Simulation summary

Formula & Case & Functional & Remark & Mean reaction energy (from zero up to this coverage) [eV] \\
\hline
InP(110) surface carrying 16.3 adsorbed chlorine atoms per nm², with no adsorbates beforehand & reaction Cl(g) → Cl(surface), 1.47 nm² cell & rev-vdW-DF2//r2SCAN+rVV10 & r2SCAN+rVV10 missed its lab check on metals; a rebuilt layer, which a real surface needn't reach & -2.87 \\